First-principles data

At the DFT-LDA level, LaIrSb in I41md shows a D(E) averaged from about 0.2 eV below to about 0.2 eV above E_F of 0.508 states/eV per atom.
According to DFT (PBEsol), TiAl3 in Fmmm has an atomic volume of 15.6 Å3/atom.
At the PET-MAD-S 1.6 (machine-learned potential) level, Pb3Sn2Se4Te in R3m (+4.5% shear strain between [0001] and [1-100]) shows a lowest optical phonon frequency at Γ (imaginary shown as negative) of 24.89 cm-1.
According to DFT (PBEsol), LaInS2 in R-3m has a lowest optical phonon frequency at Γ (imaginary shown as negative) of -57.70 cm-1.
At the DFT (PBEsol) level, C5Si3 in Pm shows an atomic volume of 9.2 Å3/atom.
According to GFN1-xTB (tight binding), B7P2As3Sb2 in R3m (+3.6% biaxial strain in the (11-20) plane) has an atomic volume of 14.5 Å3/atom.
At the MS2 level, anti-ReO3 Cu3N (+1.6% biaxial strain in the (110) plane) shows an energy relative to the unstrained structure of 3.442 meV per atom and a mean in-plane stress (negative in compression) of 2.693 GPa.
According to DFT (r2SCAN), Zr2RuSi2 in Immm has a λ_ep of 0.408 and a mean free path of electrons at 300 K of 4.875 nm.